DFT results

With DSH, we obtain for the rubidium lanthanum silver iodide Rb₂LaAgI₆ in P-3m1, #164 a computed band gap of 4.66 eV.

Calculations on In₅As₃SO₂ in Pmm2, #25 (uniaxial strain ε = -1.6% along [100]) with DFT (r2SCAN) yield a unit cell dimension a of 3.903 angstrom, a unit-cell parameter b of 12.53 angstrom, a c lattice constant of 5.873 angstrom, a crystal density of 4.988 g/cc, a ⟨d_NN⟩ of 2.317 angstrom and a d_min(As–first shell) of 2.569 angstrom.

With DFT (r2SCAN), we obtain for Zr₄Fe₂Pd₂Bi₃Sb in C2, #5 an effective mass of electrons of 0.89 m₀.

With DFT-PBEsol, we obtain for the cesium potassium gold antimonide Cs₃K₂AuSb₂ in R-3m, #166 ((0001) in-plane biaxial strain of -1.2%) an atomic volume of 38.8 Å3/atom.

With DFT (r2SCAN), we obtain for the Ba-Eu-Cd compound BaEu₄Cd in P4/mmm, #123 (in the BaEu₄Y lattice) (remark: doubtful: it relaxed to a cell whose proportions differ from the given one's by over 8%) a lowest zone-center optical phonon frequency (negative if imaginary) of 29.67 cm⁻¹.

Calculations on the Ta-Ni-Al compound TaNi₃Al₂ in P4/mmm, #123 with DFT (r2SCAN) yield an atomic volume of 12.5 Å3/atom.

With hybrid DFT (HSE06), we obtain for the silver indium iodide Ag₃In₂I₅ in C2/m, #12 a ⟨d_NN⟩ (Ag site, 6-fold coordination) of 3.142 angstrom.

Calculations on HfTi3P2 in I4mm with r2SCAN+SOC yield a heat of formation of -1.17 eV atom⁻¹.

Calculations on the Nb-V-Rh compound Nb₂VRh in P4/mmm, #123 with hybrid DFT (HSE06) (remark: without LO-TO splitting) yield a highest optical phonon frequency at Γ of 293 cm⁻¹.

Calculations on the Ca-Ag-Au compound Ca₂Ag₃Au in R-3m, #166 with DFT (r2SCAN) yield a crystal density of 7.639 g/cc, a ⟨d_NN⟩ of 2.996 angstrom, a unit cell dimension a of 5.651 angstrom, a c lattice constant of 14.16 angstrom and a ⟨d_NN⟩ (Ag site, 6-fold coordination) of 2.840 angstrom.

Calculations on the Mo-Ru-Al compound Mo₂RuAl in P4mm, #99 with DFT-PBEsol yield a lowest zone-center optical phonon frequency (negative if imaginary) of -83.06 cm⁻¹.

With TM, we obtain for vacancy-ordered double perovskite cesium hexabromozirconate in Fm-3m, #225 an atomic volume of 34.6 Å3/atom.

With hybrid DFT (HSE06), we obtain for ordered Cd₀.₅Zn₀.₅Se₀.₅Te₀.₅ in Pmm2, #25 a computed E_g^dir of 1.450 eV.

Calculations on CaMgSbH in P4/nmm, #129 with hybrid DFT (HSE06) yield a computed E_g^dir of 1.630 eV.

Calculations on Nb2MoPd in P4/mmm with vdW-DF3-opt1 yield an atomic volume of 16.4 Å3/atom.

Calculations on ordered K₀.₅Na₀.₅TlI₂ in P2/m, #10 (uniaxial strain ε = +1.5% along [100]) with DFT-PBEsol yield an atomic volume of 39.8 Å3/atom.

With DFT (r2SCAN), we obtain for the strontium osmium oxide SrOs₂O₆ in P-31m, #162 a heat of formation of -1.57 eV atom⁻¹.

Calculations on Bi₂TlO₄F in C2/m, #12 with PBE0 yield a computed E_g^dir of 3.417 eV.

Calculations on the W-Ru compound W₃Ru in Pm-3m, #221 with DFT-PBEsol yield a DOS within ~0.2 eV of E_F of 0.954 states/eV per atom, an average electron speed at the Fermi level of 5.929 10⁵ m/s, a polarization-averaged intraband plasma energy of 8.250 eV and a (ρλ)_avg over directions of 4.982 10⁻¹⁶ Ω m².

With hybrid DFT (HSE06), we obtain for the titanium bismuth arsenide Ti₂BiAs₃ in Fmm2, #42 a computed band gap of 0.00 eV.

With r2SCAN+D3(BJ), we obtain for CaZn₂SO₆ in R-3, #148 a heat of formation of -1.70 eV atom⁻¹.

With rMS-RPBEl, we obtain for NbCo4Al in F-43m a heat of formation of -0.21 eV atom⁻¹.

With DFT-PBEsol, we obtain for LiAg2SbS4 in I-4 (-1% uniaxial strain along [110]) a total energy per atom referenced to zero strain of 0.328 meV atom⁻¹ and a uniaxial stress (tension positive) of -0.466 GPa.

Calculations on GaAl₂As₂P in Cm, #8 with DFT (r2SCAN) yield a lowest zone-center optical phonon frequency (negative if imaginary) of 93.88 cm⁻¹, an average lattice thermal conductivity at 300 K of 35.50 W m-1 K-1 and an isotopically pure lattice thermal conductivity κ_pure at 300 K, averaged over x, y and z of 36.04 W m-1 K-1.

Calculations on the Sc-Ag-Ga compound Sc₂AgGa₃ in P3m1, #156 with MACE-MPA-0 (machine-learned potential) yield a heat of formation of -0.51 eV atom⁻¹.

Calculations on CsAsSTe in R3m, #160 with GAM (remark: doubtful) yield a hole effective mass m_h* harmonically averaged over directions of 0.679 m₀.

With r2SCAN+SOC, we obtain for NbCu3 in P4/nmm a computed band gap of 0.00 eV.

Calculations on the yttrium indium oxide YIn₅O₉ in Cm, #8 with SevenNet-0+D3(BJ) (machine-learned potential) yield a maximum phonon frequency at Γ (simulation cell) of 602.4 cm⁻¹.

With PET-OMAD-S (machine-learned potential), we obtain for the tantalum titanium vanadium nitride Ta₂TiV₂N₅ in P3m1, #156 a G_VRH of 208.1 GPa, a Young's modulus (Voigt–Reuss–Hill average) of 506.1 GPa, an elastic stiffness constant C11 of 561.7 GPa, an elastic stiffness constant C12 of 143.1 GPa, an elastic stiffness constant C13 of 138.4 GPa and an elastic stiffness constant C33 of 723.2 GPa.

Calculations on the Mg-Mn-Pt compound MgMnPt₂ in Pmmm, #47 with DFT (LDA) yield a magnetic moment of 0.00 μB/atom.

Calculations on SrAg2Se2 in P-3m1 with vdW-DF2 yield a heat of formation of -0.94 eV atom⁻¹.

With DFT (LDA), we obtain for the copper zinc iodide Cu₂ZnI₄ in P-42m, #111 a B_0 of 34 GPa.